Calculated properties

With r2SCAN, we obtain for a (110)-oriented Ba2 O6 Sb1 Tb1 surface [Fm3̄m] (6.0 Å thin film) (remark: doubtful: it includes the strain energy of another functional's geometry) a surface energy of 1.58 J/m2.
With r2SCAN, we obtain for the (010) surface of Zr2Ti3Si4 [P21/c] (6.8 Å film) an electron work function of 3.20 eV.
Calculations on a neutral Pd vacancy in Ti2PdN [R-3m] (28-atom cell) with rev-vdW-DF2 (remark: doubtful: the average over energy may be far from the value at the Fermi level itself, and can even change the other way) yield a mean density of states in a window of roughly ±0.4 eV centred on EF of 0.723 states/eV per atom.
With r2SCAN, we obtain for the (101) surface of NbV4Mn5 [P4/mmm] (8.5 Å film) an electron work function of 3.94 eV.
With EAM (force field), we obtain for Co1 Cu1 Ti2 [Fm3̄m] a vL (polycrystal) of 5.149 km s⁻¹, an aggregate shear-wave velocity VS of 2.298 km s⁻¹ and a Debye temperature (elastic) of 317.1 K.
Calculations on a (001)-oriented Br4 Cl2 K2 Nb1 surface [C2/m] (11.8 Å thin film) with PBEsol yield an electron work function of 4.21 eV.
Calculations on Ca1 Po1 [Fm3̄m] with PBEsol yield a vL (polycrystal) of 3.264 km s⁻¹, an aggregate shear-wave velocity VS of 1.888 km s⁻¹ and a Debye temperature (elastic) of 193.3 K.
Calculations on a slab model of the (0001) surface of Co3 Pd1 (with a thickness of about 8 Å) with LDA yield a mean density of states in a window of roughly ±0.2 eV centred on EF of 0.839 states/eV per atom, a spin polarisation near the Fermi level of -64.45 % and a maximum local spin moment of 1.747 μB.
With MS0, we obtain for the (0001) surface of TiZn3 [P63/mmc] (4.3 Å film) an electron work function of 4.43 eV.
Calculations on a (010)-oriented Fe2 O7 P2 surface [C2/m] (8.0 Å thin film) with optB88-vdW (remark: doubtful: it includes the strain energy of another functional's geometry) yield a surface energy of 0.73 J/m2.
Calculations on the neutral v_Ge defect (3-fold site) in a sheet of Ge2 O3 (30 atoms/cell) with LAK yield an electron affinity (EA) of 2.21 eV.
With r2SCAN, we obtain for a slab model of the (110) surface of Ag1 Au1 Ta1 (approx. thickness 8 Å, Cu instead of the outermost Ag) a mean density of states in a window of roughly ±0.2 eV centred on EF of 0.610 states/eV per atom.
With HSE06, we obtain for the neutral v_Si defect (site 1 of 8) in Ni1 Si8 Ti4 Zr3 [Pm] (32 atoms/cell) a mean density of states in a window of roughly ±0.4 eV centred on EF of 0.424 states/eV per atom.
With PBEsol, we obtain for Hf1 Sb1 Te1 [Immm] a ΔHf of -0.69 eV/atom.
Calculations on C1 Hf1 N4 Zr4 [Imm2] with PET-OMAD-S (machine-learned potential) yield a V/N of 11.9 Å3/atom.
With HSE06+D3(BJ), we obtain for the Li_Ta defect (site 2 of 2) in 4Hb-TaS₂ (1 out of 12) a mean density of states in a window of roughly ±0.4 eV centred on EF of 0.325 states/eV per atom.
With r²SCAN+D3(BJ), we obtain for the S_Se defect (site 7 of 7) in Pt3 Se7 Te1 Zr1 [P3m1] (1 out of 21) a ΔE_sub of -0.05 eV.
Calculations on Ga substituting for Sn (11-fold site) in LaRhSn5 [P4/mmm] (1 in 20) with r²SCAN+rVV10 (remark: doubtful: the cells may differ in a second way, such as a distortion that only some of them made, so their differences needn't come from the stated change) yield a mean density of states in a window of roughly ±0.4 eV centred on EF of 0.357 states/eV per atom.
With PBEsol, we obtain for a neutral B interstitial in RuPtO4 [P21/c] (24-atom cell) a mean density of states in a window of roughly ±0.4 eV centred on EF of 0.400 states/eV per atom.
Calculations on a (100)-oriented Ir3 Zn1 surface [Imm2] (5.4 Å thin film) with PBEsol yield a mean density of states in a window of roughly ±0.2 eV centred on EF of 1.145 states/eV per atom.
Calculations on a neutral Ag-on-Bi antisite in Cs4Ag2PBi [Amm2] (32-atom cell, from the pure elements) with SCAN+rVV10 (remark: doubtful: it includes the strain energy of another functional's geometry) yield a formation enthalpy of 2.61 eV.
With r²SCAN+SOC, we obtain for the neutral v_Pd defect in Pd2 Pt3 Zn4 [P3̄m1] (36-atom simulation cell, with respect to the elemental phases) a formation enthalpy of 1.15 eV.
With r2SCAN, we obtain for Sn substituting for Bi (8-fold site) in RuBi2O6 [C2/m] (1 in 8) a mean density of states in a window of roughly ±0.4 eV centred on EF of 0.327 states/eV per atom.
Calculations on S1 Zr2 [P3̄m1] with r2SCAN yield a unit-cell parameter a of 3.528 Å, a c of 5.657 Å, a mass density of 5.841 g/cc, an avg. NN distance rNN of 2.586 Å and a closest atom–atom distance of 2.586 Å.